Computed values

DFT-r2SCAN gives NiPSe (space group P213) a shear modulus of elasticity of 66 GPa and a Young's modulus of 168 GPa. DFT-r2SCAN predicts that the Ta6NiOs (111) surface (space group Pm-3) (no spin) has a γ_surf of 2.97 J/m2. r²SCAN+rVV10 predicts that the cesium magnesium iodide (10-10) surface (space group P63/mmc) has a valence band maximum below the vacuum level of 5.52 eV. DFT-r2SCAN gives Ho2Cu3ScO6 (space group P63/mcm) a shear modulus of elasticity of 41 GPa and a Young's modulus of 111 GPa. r²SCAN+rVV10 gives K2TaNCl4 (space group P4mm) a total magnetic moment per atom of 0.00 Bohr magnetons per atom. DFT-HSE06 predicts that Zn7TlInGe7As16 (space group P1) has a ΔE vs. competing phases of 18 meV/atom. r²SCAN, against HSE06's band edges gives interstitial F in ZnAl2O4 spinel (space group Fd-3m) a donor level below the CBM of 3.50 eV, an acceptor CTL w.r.t. VBM of 2.48 eV and a depth of the defect's deepest level from the nearer band edge of 2.48 eV. r²SCAN+rVV10 predicts that RbScTe2 (space group R-3m) has a bulk modulus of 35 GPa. DFT-r2SCAN predicts that SmYGe2 (space group Pmn21) (remark: 4f moments left out) has a total magnetic moment per atom of 0.00 Bohr magnetons per atom. DFT-r2SCAN gives Zr8Os13Si3 (space group P-3m1) (remark: the magnetic order is undecided) a maximum atomic magnetic moment μ_max of 0.39 μB, a μ_0M of 0.10 T, a Fermi-level spin polarization magnitude of 2 % and a ferromagnetic stabilization energy relative to the lowest competing magnetic order of 0.0 meV per magnetic atom. DFT-HSE06 predicts that zinc silicon nitride (space group P-4m2) has a calculated lowest direct bandgap of 4.12 eV, a ρ_calc of 4.95 g cm⁻³ and a ΔE vs. competing phases of 108 meV/atom. DFT-PBEsol gives Hf9ZrInGa3C6Sb (space group P3m1) a ρ_calc of 10.96 g cm⁻³, a ΔE vs. competing phases of 40 meV/atom and an electronic density of states at the Fermi level N(E_F) of 0.28 per eV per atom. r²SCANh predicts that InAl3P4 (space group P-43m) has a calculated lowest direct bandgap of 2.52 eV, a ρ_calc of 3.07 g cm⁻³ and a ΔE vs. competing phases of 12 meV/atom. DFT-r2SCAN predicts that the LuY4Co4Al3 (101) surface (space group Pm) has a γ_surf of 1.13 J/m2. r²SCAN+rVV10 predicts that the cubic Laves phase LaOs2 (111) surface has a workfunction of 2.51 eV. DFT-r2SCAN gives Ti3GeO8 (space group C222) a V/N of 11.2 A^3/atom. HSE06, as a correction to r²SCAN+rVV10 gives the NaAgSc2O4 (10-10) surface (space group P63/mmc) a HSE06-calculated ionization energy (IE) of 6.23 eV and a HSE06 electron affinity of 2.02 eV. r²SCAN+D4 predicts that Bi2CdO4 (space group C2/m) has a bulk modulus of 60 GPa. DFT-PBEsol predicts that NaMg3InTe5 (space group P213) has a ρ_calc of 4.32 g cm⁻³ and a ΔE vs. competing phases of 44 meV/atom. r²SCAN+rVV10 predicts that the OsSbAs (100) surface (space group Pmn21) has a γ_surf of 1.80 J/m2. DFT-HSE06 predicts that Na2NiGa6Al20O41 (space group C2/m) has a calculated energy band gap of 2.79 eV. HSE06+D3 predicts that cadmium chloride hydroxide (space group R-3m) has a calculated energy band gap of 0.00 eV. r²SCAN+rVV10 predicts that the BaAg2O2 (100) surface (space group I41/amd) (remark: may be polar) has a γ_surf of 0.90 J/m2. r²SCAN+U predicts that the (110) surface of GeWO4 (space group Cmmm) (on: anion) has an E_ads(H) on an anion of -0.35 eV.